Relaxed structures from a DFT study of Ca on Al's site next to Ge on Al's site in Al2O3 (R-3c)

They can include metastable forms, forms that only their symmetry keeps from distorting, and reference structures, such as a clean host or a free molecule. Many lattices were held, and may come from another functional. Learned potentials proposed many of the starting structures, and made any amorphous part.

A supercell with the defect (74 Al, 1 Ca, 1 Ge and 114 O atoms, charge +1, net moment 1 μB), relaxed in HSE06:
190
Lattice="4.7596 10.9917 -4.3321 7.1393 -9.6178 -4.3321 -11.8989 -1.374 -4.3321" pbc="T T T"
Al 0.004 0.016 -11.098
Al -0.001 -2.767 -10.605
Al -2.365 1.383 -10.602
Al 2.387 1.371 -10.596
O -3.115 -5.377 -9.754
O -0.923 -4.144 -9.773
O 1.644 -2.861 -9.758
O 4.035 -1.257 -9.752
O 1.454 -0.007 -9.767
O 6.225 0.005 -9.757
O -0.709 1.268 -9.777
O 4.035 1.264 -9.751
O -3.106 2.851 -9.752
O -0.93 4.114 -9.751
O -3.107 -2.845 -9.739
O -0.743 -1.273 -9.748
O -3.283 -0.007 -9.741
O 1.654 2.839 -9.746
O -3.122 5.367 -9.742
Al -4.771 -5.502 -8.906
Al 0.008 -5.505 -8.915
Al 2.384 -1.379 -8.937
Al 7.135 -1.374 -8.912
Al 4.756 2.748 -8.904
Al -4.756 2.752 -8.903
Al 0 2.754 -8.911
Al -2.41 6.855 -8.903
Ge -2.379 -1.371 -8.822
Al -4.758 -8.242 -8.427
Al -2.382 -4.174 -8.435
Al 2.399 -4.128 -8.442
Al -4.793 0.016 -8.424
Al 0.04 0.036 -8.447
Al 4.766 0.007 -8.437
Al 9.517 -0.002 -8.423
Al -2.38 4.119 -8.42
Al 2.374 4.098 -8.423
Al -4.764 8.25 -8.412
O -1.589 -2.692 -7.667
O -1.617 -0.053 -7.658
O -3.835 -9.616 -7.595
O -6.411 -8.362 -7.591
O -1.656 -8.356 -7.579
O -4.036 -6.765 -7.586
O 0.722 -6.753 -7.571
O -6.23 -5.509 -7.597
O -1.457 -5.505 -7.573
O 3.306 -5.485 -7.571
O -4.04 -4.254 -7.599
O 0.751 -4.257 -7.601
O 5.492 -4.233 -7.577
O -6.414 -2.637 -7.589
O 3.115 -2.628 -7.592
O 7.873 -2.629 -7.572
O -3.883 -1.388 -7.649
O 0.944 -1.365 -7.62
O 5.682 -1.37 -7.59
O 10.438 -1.377 -7.586
O -6.416 -0.104 -7.577
O 3.117 -0.09 -7.594
O 7.87 -0.11 -7.583
O -4.042 1.502 -7.6
O 0.748 1.492 -7.583
O 5.488 1.489 -7.589
O 10.25 1.481 -7.588
O -1.451 2.747 -7.586
O 8.067 2.733 -7.576
O -6.22 2.751 -7.583
O 3.311 2.753 -7.578
O -4.037 4.017 -7.594
O 0.728 4 -7.577
O 5.49 4.011 -7.574
O -6.415 5.607 -7.592
O -1.663 5.598 -7.567
O 3.107 5.605 -7.585
O -3.844 6.873 -7.582
O -6.422 8.131 -7.579
O -1.658 8.127 -7.577
O -4.029 9.731 -7.576
O 0.909 6.835 -7.531
Al 0.051 -2.789 -6.836
Al 9.53 -2.761 -6.758
Al 7.126 1.366 -6.754
Al -7.137 -6.877 -6.736
Al -2.392 -6.882 -6.735
Al 2.372 -6.851 -6.726
Al -4.768 -2.779 -6.737
Al 4.766 -2.746 -6.744
Al -7.138 1.386 -6.727
Al -2.405 1.402 -6.747
Al 2.395 1.401 -6.733
Al -4.759 5.495 -6.748
Al -0.014 5.473 -6.723
Al 4.751 5.479 -6.727
Al -2.377 9.619 -6.744
Al 2.377 -9.598 -6.259
Al -4.777 -5.5 -6.255
Al -0.012 -5.505 -6.251
Al 4.757 -5.499 -6.261
Al -7.13 -1.371 -6.254
Al 7.125 -1.37 -6.268
Al 2.431 -1.306 -6.312
Al -9.525 2.746 -6.256
Al 0.002 2.738 -6.261
Al -4.754 2.757 -6.252
Al 4.772 2.752 -6.257
Al -2.375 6.873 -6.258
Al 2.35 6.857 -6.245
Al 7.141 6.863 -6.225
Ca -2.296 -1.38 -5.885
O 1.528 -2.738 -5.51
O 4.035 -9.729 -5.427
O 1.645 -8.123 -5.399
O 6.406 -8.147 -5.434
O -0.925 -6.872 -5.408
O 3.833 -6.86 -5.401
O -3.122 -5.663 -5.412
O 1.644 -5.592 -5.406
O 6.406 -5.614 -5.419
O -5.58 -4.056 -5.432
O -0.728 -3.988 -5.42
O 4.019 -4.005 -5.416
O -3.464 -3.003 -5.374
O -8.068 -2.745 -5.413
O 6.214 -2.748 -5.422
O -0.236 -1.57 -5.358
O -10.241 -1.485 -5.394
O -5.477 -1.485 -5.427
O 4.04 -1.478 -5.426
O -7.869 0.113 -5.411
O 1.712 0.141 -5.409
O 6.404 0.121 -5.437
O -3.251 0.378 -5.382
O -0.908 1.331 -5.432
O -10.446 1.373 -5.416
O -5.718 1.408 -5.406
O 3.861 1.389 -5.41
O -7.886 2.644 -5.409
O 1.657 2.639 -5.41
O 6.425 2.634 -5.422
O -3.09 2.733 -5.435
O -5.486 4.24 -5.422
O -0.716 4.228 -5.408
O 4.031 4.234 -5.416
O -3.305 5.518 -5.411
O 1.459 5.489 -5.395
O 6.207 5.493 -5.416
O -0.733 6.753 -5.401
O 4.023 6.767 -5.438
O 6.413 8.348 -5.403
O 1.649 8.359 -5.418
O 3.831 9.613 -5.422
Al 4.761 -8.242 -4.581
Al -2.409 -4.202 -4.564
Al -9.515 0.004 -4.572
Al -4.809 0.034 -4.563
Al 4.768 -0.002 -4.572
Al 2.381 4.122 -4.568
Al -2.367 4.154 -4.576
Al 4.757 8.239 -4.575
Al 2.42 -4.174 -4.518
Al 0.11 0.066 -4.515
Al 2.378 -6.892 -4.082
Al -4.782 -2.799 -4.088
Al 4.762 -2.745 -4.092
Al -7.154 1.387 -4.087
Al -2.419 1.415 -4.096
Al 2.43 1.392 -4.085
Al 0.009 5.497 -4.082
Al 4.761 5.489 -4.089
Al -0.009 -2.786 -3.97
O 3.104 -2.87 -3.252
O -1.683 -2.833 -3.293
O -4.019 -1.263 -3.289
O -1.453 -0.044 -3.332
O 3.109 5.381 -3.259
O 3.104 -5.4 -3.238
O 0.934 -4.132 -3.247
O 0.761 -1.274 -3.184
O -6.223 0.008 -3.249
O 3.313 0.001 -3.244
O -4.047 1.287 -3.198
O 0.758 1.264 -3.237
O -1.646 2.857 -3.25
O 3.116 2.869 -3.243
O 0.924 4.12 -3.241
Al -2.399 -1.364 -2.397
Al 2.409 -1.374 -2.382
Al 0 2.749 -2.404
Al 0.019 -0.017 -1.898
